Within DFT (r2SCAN), an O atom (bonded to 1 Ga and 3 Zn; 3.24 Å from the defect) at an O vacancy (charge 0; the missing O was bonded to 2 In and 2 Zn; nearest metals Zn at 1.7 Å, In at 1.9 Å, In at 2.1 Å, Zn at 2.6 Å and Zn at 3.2 Å) in a-InGaZnO₄ obtained at a quenching rate of 270 K ps⁻¹ (remark: such values missed their lab check; a learned potential made the glass) is found to have a C_Q(¹⁷O) of 2.61 MHz and an EFG asymmetry parameter η of 0.50.